Computed values

r2SCAN ΔSCF on r2SCAN+rVV10 geometries gives a surface Rh atom (bonded to 9 Rh, and to O of the adsorbate; 0.1 Å above the adsorbate-free surface's top heavy atom) beside reacted WOCl4 (split into Cl2OW (on Rh) and 2 × Cl (on Rh)) on pristine rhodium (111) substrate (adsorption density 1.01 nm⁻²) (remark: its lab check passed, but had no case like this; other products may be lower) a Rh 3d5/2 core-level binding energy relative to EF (calibrated against one experimental peak) of 306.91 eV, a Rh 3d5/2 BE shift from the substrate signal of -0.31 eV, an initial-state Rh 3d5/2 chemical shift referenced to the substrate signal of -0.36 eV and a relaxation contribution to the Rh 3d5/2 chemical shift with respect to the substrate peak of 0.05 eV.